According to r2SCAN, In5P3Bi2 [I-4m2] (at the lattice parameters of In5P3Sb2) has a computed band gap of 0.00 eV.